| Crystal | Method | Te-S distance to the leaving ligand in the reactant [Å] | Total Wiberg-Mayer bond order to the leaving ligand | Relaxed force constant of the bond that breaks [N/m] | Bader charge on the leaving ligand in the reactant [e] | Electronic dissociation energy to unrelaxed fragments [kJ/mol] |
|---|---|---|---|---|---|---|
| gas-phase reaction TeMe(SMe) → TeMe + SMe | PBE0-D3(BJ) | 2.363 | 1.01 | 210 | -0.28 | 248 |